First-principles data

| Formula | Symmetry | System | Theory | Remark | Result |
|---|---|---|---|---|---|
| AgYO2 | P63/mmc | -1.5% biaxial strain in the (11-20) plane, other dimensions held | DFT (PBEsol) | without LO-TO splitting | highest Γ-point phonon frequency 688 cm^-1 |
| MgGeO2 | C2/m, #12 | - | RPBE | - | calculated direct band gap 2.580 eV |